Calculated properties

crystal  symmetry  system  method  remark  result
PdAu2Sn4  C2/m  -  vdW-DF3-opt2  doubtful: it includes the strain energy of another functional's geometry  E_form -0.26 eV per atom
MgPb2S3  Immm  -  DFT (LDA)  doubtful: it includes the strain energy of another functional's geometry  E_form -0.88 eV per atom
Fe2GeSi  P4/mmm  (110) surface, 3.9 Å film  DFT-HSE06  doubtful  WF 4.58 eV
tetragonal PtCu8  I4/mmm  (001)-oriented surface, 5.4 Å film  DFT-HSE06  doubtful: it includes the strain energy of another functional's geometry  surface energy 1.45 J/m²